When the F-43m InP host with beryllium incorporated at 1.56% of the indium lattice positions (3.1×10²⁰ cm⁻³) (regular array of uncharged dopant atoms, r2SCAN+rVV10-optimized cell of the undoped host, spin-orbit effects omitted) is calculated with LAK on r²SCAN geometries (remark: not checked against measurements), the distance of EF below the VB edge (undoped host, equal number of holes, jellium countercharge) is 0.105 eV.
We ran LAK on r²SCAN geometries on the F-43m SiGe host with thallium incorporated at 3.12% of the germanium lattice positions (7.3×10²⁰ cm⁻³) (atomically ordered alloy, neutral dopants on a regular lattice, r2SCAN cell of the dopant-free crystal, SOC off) (remark: not checked against measurements) and found that its valence band maximum minus Fermi energy for the pristine crystal with an equal number of holes in the rigid-band picture is 0.289 eV and its rigid-band density of states at the Fermi level of the undoped host at the same hole concentration is 4.1e+21 per eV per cm³.
When GaN (space group P6_3mc) doped with 9.2×10²⁰ cm⁻³ of Be replacing 2.08% of the Ga atoms (periodically repeated neutral dopants, lattice constants fixed at the undoped r2SCAN values, no SOC) is calculated with HSE06 on r²SCAN geometries (remark: not checked against measurements), the valence band maximum relative to the Fermi level is 0.142 eV and the height of the conduction-band minimum (CBM) above the Fermi energy is 3.285 eV.
We ran HSE06 on r²SCAN+rVV10 geometries on 2H-phase WS2 (P63/mmc) with 4.17% Nb-for-W substitution (dopant concentration 7.7×10²⁰ cm⁻³) (ordered uncharged dopants in a bulk layered crystal, r2SCAN+rVV10-optimized lattice of the undoped material, spin-orbit effects ignored) (remark: not checked against measurements) and found that its valence band maximum relative to the Fermi level is 0.448 eV and its height of the conduction-band minimum (CBM) above the Fermi energy is 1.937 eV.
We ran r2SCAN meta-GGA on the F-43m SiGe host with boron incorporated at 0.926% of the germanium lattice positions (2.2×10²⁰ cm⁻³) (atomically ordered alloy, neutral dopants on a regular lattice, r2SCAN cell of the dopant-free crystal, SOC off) (remark: not checked against measurements) and found that its valence band maximum minus Fermi energy for the pristine crystal with an equal number of holes in the rigid-band picture is 0.137 eV and its rigid-band density of states at the Fermi level of the undoped host at the same hole concentration is 2.5e+21 per eV per cm³.
When 2H-WS2 (P63/mmc) substitutionally doped with vanadium to 3.7×10²⁰ cm⁻³ (2% of the tungsten sites) (ordered uncharged dopants in a bulk layered crystal, r2SCAN+rVV10-optimized lattice of the undoped material, spin-orbit effects ignored) is calculated with r²SCAN on r²SCAN+rVV10 geometries (remark: not checked against measurements), the valence band maximum relative to the Fermi level is 0.243 eV and the height of the conduction-band minimum (CBM) above the Fermi energy is 1.361 eV.
When Al-substituted 3C-SiC (F-43m) at a doping level of 1.8×10²¹ atoms/cm³ (3.7% of Si lattice positions) (periodically repeated neutral dopants, lattice constants fixed at the undoped r2SCAN values, no SOC) is calculated with r2SCAN meta-GGA (remark: not checked against measurements), the valence band maximum minus Fermi energy for the pristine crystal with an equal number of holes in the rigid-band picture is 0.180 eV and the rigid-band density of states at the Fermi level of the undoped host at the same hole concentration is 1.4e+22 per eV per cm³.
When Al-doped Si (Fd-3m, 7.7×10²⁰ cm⁻³, 1.56 at.% substitutional Al) (periodically repeated neutral dopants, lattice constants fixed at the undoped r2SCAN values, no SOC) is calculated with HSE06 on r²SCAN geometries (remark: not checked against measurements), the valence band maximum minus Fermi energy for the pristine crystal with an equal number of holes in the rigid-band picture is 0.254 eV and the rigid-band density of states at the Fermi level of the undoped host at the same hole concentration is 4.7e+21 per eV per cm³.